Simulation summary

[rev-vdW-DF2//r2SCAN+rVV10] SiMe3(NHSiMe3) adsorbed on α-cristobalite SiO2(101) with 2.4 OSiMe3 and 2.4 OH per nm², molecular adsorption, coverage 0.61 nm⁻² (remark: not checked against measurements; one of several forms of this termination): adsorption energy (negative if bound) = -0.47 eV